Task: estimate the N12 result for CaRuZn (Imma).
Answer: formation energy -0.09 eV per atom

In experiments on Mg0.5Zn0.5O (alloy), the band gap is 4.5 eV (film, metastable solid solution).
Q: What does TASK give for MgZnO2 (R3m)?
A: The computed band gap is 3.29 eV.

Task: estimate the BEEF-vdW result for GaInAsSb (P3m1).
Answer: volume 30.5 Å³ per atom

Task: estimate the r2SCAN result for VWGe2Si2 (P4mm).
Answer: volume 13.9 Å³ per atom